Computed values

Compound & System & Functional & Remark & NQCC C_Q for ¹⁷O [MHz] \\
\hline
InGaZnO$_{4}$ in a low-density amorphous state at 5.24 g/cm³ & O atom (bonded to 1 In, 1 Ga and 2 Zn; 2.42 Å from the defect) at an O vacancy holding two H (charge 0; as two H on metals; the missing O was bonded to 2 Ga and 1 Zn; nearest metals Zn at 1.7 Å, Ga at 2.0 Å, Ga at 2.7 Å, Zn at 2.8 Å and Zn at 3.5 Å) & HSE06 on r2SCAN geometries & such values missed their lab check; a learned potential made the glass; includes a lasting rearrangement of the glass & 1.26 \\